First-principles data

DFT-r2SCAN gives substitutional B on the Si site at the Si-core vacancy-type Frank partial in SiC (space group P6₃mc) (polytype 4H, Burgers vector b = 1/4[0001], line sense ⟨11-20⟩, fault lying in (0001), best core structure located, defects 12.3 Å apart along the core) (remark: this method missed its lab check in Si) a binding energy to the dislocation (positive if they attract, Fermi level at mid-gap, charge +1 at the core and -1 in the bulk) of 1.10 eV, a binding energy to the dislocation (positive if they attract, charge 0) of 2.47 eV and a binding energy to the dislocation (positive if they attract, charge -1) of 1.08 eV.
dielectric-dependent r²SCAN hybrid on r²SCAN geometries predicts that Mg interstitial at a threading edge dislocation in AlN (space group P6₃mc) (Burgers vector 1/3⟨11-20⟩, line along [0001], glide plane (1-100), core structure: 4 ring, one defect per 10.0 Å of line) (remark: the same calculation in r2SCAN missed its lab check in Si; the clean core has a lower form, which was corrected for; the core shifts or is rebuilt, so it depends on the defects' spacing) has a binding energy to the dislocation (positive if they attract, Fermi level at mid-gap, charge 0 at the core and +2 in the bulk) of 4.81 eV.
HSE06 on r²SCAN geometries predicts that F_i at the Frank partial (vacancy type) in Si (space group Fd3̄m) (Burgers vector 1/3⟨111⟩, line along ⟨110⟩, fault plane (111), core structure: 5/7 ring, with every atom fourfold, one defect per 15.4 Å of line) (remark: the same calculation in r2SCAN missed its lab check) has a binding energy to the dislocation (positive if they attract, Fermi level 0.17 eV above the valence band) of 1.21 eV and a binding energy to the dislocation (positive if they attract, Fermi level 0.92 eV above the valence band) of 1.24 eV.